First-principles data

When La3NiSn (P63/mmc) is calculated with r2SCAN+rVV10, the average DOS within approximately ±0.2 eV of the Fermi level is 1.001 states/eV per atom. We ran WC on a film, in (001) orientation, of Fe2Pd8Au (≈12-Å-thick layer, indices in the ordered crystal's lattice basis) and found that its average DOS within approximately ±0.2 eV of the Fermi level is 0.717 states/eV per atom, its spin polarization around the Fermi energy is -46.47 % and its max. atomic spin moment ms is 3.516 μ_B. When the PdCuSn2(11-20) surface (P-3m1) (6.1-Å-thick slab) is calculated with DFT (r2SCAN), the average DOS within approximately ±0.2 eV of the Fermi level is 0.398 states/eV per atom. We ran DFT (PBEsol) on TiPd4 (I4/m) and found that its average DOS within approximately ±0.2 eV of the Fermi level is 1.000 states/eV per atom, its isotropic shear modulus μ (Hill approximation) is 66.05 GPa, its E_Hill is 178.6 GPa, its C11 is 276.6 GPa, its C12 is 145.5 GPa and its C13 is 178.6 GPa. We ran r2SCAN+SOC on the BaMgAu2Ga(100) surface (I-4m2) (8.9-Å-thick slab) (remark: doubtful) and found that its average DOS within approximately ±0.2 eV of the Fermi level is 0.468 states/eV per atom. When the Nb5Al(010) surface (Cmmm) (20.4-Å-thick slab) is calculated with HSEsol, the average DOS within approximately ±0.2 eV of the Fermi level is 0.767 states/eV per atom. We ran DFT-LDA on the (110) surface of TiSe (Pnma) (7.5 Å film) and found that its average DOS within approximately ±0.2 eV of the Fermi level is 0.892 states/eV per atom. We ran vdW-DF-cx on the (110) surface of VRuIrGa (F-43m) (8.5 Å film) and found that its average DOS within approximately ±0.2 eV of the Fermi level is 0.718 states/eV per atom and its max. atomic spin moment ms is 0.004 μ_B. When MoPt2 (Immm) is calculated with DFT (r2SCAN), the average DOS within approximately ±0.2 eV of the Fermi level is 0.605 states/eV per atom and the ⟨vF⟩ is 5.372 10⁵ m/s. We ran DFT (r2SCAN) on the TiNbFe4(10-10) surface (P-3m1) (8.1-Å-thick slab) (remark: doubtful) and found that its average DOS within approximately ±0.2 eV of the Fermi level is 0.922 states/eV per atom, its spin polarization around the Fermi energy is -14.99 % and its max. atomic spin moment ms is 2.723 μ_B. When CaLaCo4As4 (P4/mmm) is calculated with DFT (PBEsol), the average DOS within approximately ±0.2 eV of the Fermi level is 0.613 states/eV per atom, the spin polarization around the Fermi energy is 12.43 %, the isotropic shear modulus μ (Hill approximation) is 50.24 GPa, the E_Hill is 130.1 GPa, the C11 is 206.5 GPa and the C12 is 50.78 GPa. We ran LDA+SOC on Fe2NiGa (I4/mmm) and found that its average DOS within approximately ±0.2 eV of the Fermi level is 0.767 states/eV per atom, its max. atomic spin moment ms is 2.023 μ_B and its maximum magnitude of the site-projected orbital moment is 0.052 μ_B.